First-principles data

(dimethylamino)trimethylsilane adsorbed on F-terminated amorphous Al$_{2}$O$_{3}$ (7.2 F nm⁻²) (slab cell with a surface area of 1.11 nm²) was studied in r2SCAN+rVV10 (remark: one patch of a glass that a learned potential made; the slab has a lower form), where its shortest distance from the molecule's N to the surface's Al equals 2.02 Å, its elongation of the molecule's most stretched Si-N bond on adsorption equals 7 % and its net Bader charge of the adsorbed molecule equals 0.07 e.